formula  system  functional  remark  near-Fermi-level density of states (DOS, window half-width ≈ 0.2 eV) [states/eV per atom]
Ca1 Mg1 Y1 Zn1  film, in (110) orientation,, thickness ≈ 10 Å  DFT-r2SCAN  doubtful  0.735